DFT-r2SCAN run on monoclinic Ga₆InP₂N₂Sb₃ (Cm) (remark: doubtful: the cell and its end members may not have kept one structure) finished: enthalpy of mixing ΔH_mix from the Cm end members InGa₆P₄Sb₃ and InGa₆N₄Sb₃ = 50.17 meV/atom